DFT results

Task: estimate the PBEsol ΔSCF on r2SCAN+rVV10 geometries result for a surface Ru atom (bonded to 9 Ru, and to Cl of the adsorbate; level with the adsorbate-free surface's top heavy atom; one of 3 alike) beside reacted AlMe2Cl (split into CH3Al (on Ru), CH3 (on Ru) and Cl (on Ru)) on Ru(0001) (clean surface) (coverage 0.99 × 10¹⁴ cm⁻²) (remark: its lab check passed, but had no case like this; other products may be lower).
Answer: core-level Ru 3d5/2 binding energy (from the Fermi level, calibrated to one measured line) 279.79 eV and core-level Ru 3d5/2 binding-energy shift (relative to the substrate's own line) -0.21 eV